Simulation summary

SiN<sub>2</sub> [Pa-3], +2.4% biaxial strain in the (001) plane, other dimensions held; LDA; electron effective mass 0.66 mₑ
GaBP2 [R3m]; r2SCAN; electron effective mass 0.36 mₑ
CsKPdSi<sub>2</sub> [P-6m2]; r2SCAN; electron effective mass 0.34 mₑ
Hf<sub>4</sub>ZrS<sub>10</sub> [C2/m]; rev-vdW-DF2 (remark: doubtful); electron effective mass 0.59 mₑ